Calculated properties

In2CS [R3m], (11-20) surface, 7.6 Å film | PET-OMAD-S (machine-learned potential) | surface energy: 0.84 J/m²
CuNi [P-6m2], (11-20) facet, slab thickness = 6.2 Å | SevenNet-l3i5 (machine-learned potential) | surface energy: 1.94 J/m²
CoFe2Ni [Cm], (010) facet, slab thickness = 6.3 Å | LDA (remark: doubtful: it includes the strain energy of another functional's geometry) | surface energy: 3.21 J/m²
Au [I4/mmm], (100) surface, 15.2 Å film | LDA | surface energy: 1.58 J/m² [experiment: Au (Fm-3m): mean surface energy 1.41 J/m² (near melting point)]
LaCuOSe (lanthanum copper oxyselenide) [P4/nmm], (100) facet, slab thickness = 4.0 Å | PBE (remark: doubtful: it includes the strain energy of another functional's geometry) | surface energy: 0.60 J/m²
anti-CdI2-type dititanium oxide, (10-10) facet, slab thickness = 10.3 Å | r2SCAN | surface energy: 2.96 J/m²
Ta2O5 (tantalum pentoxide) [Cmmm], (010) facet, slab thickness = 6.5 Å | MACE-MPA-0 (machine-learned potential) | surface energy: 0.70 J/m²
AuLaSb2 [P4/nmm], (100) facet, slab thickness = 6.6 Å | PET-OMat-S (machine-learned potential) | surface energy: 0.64 J/m²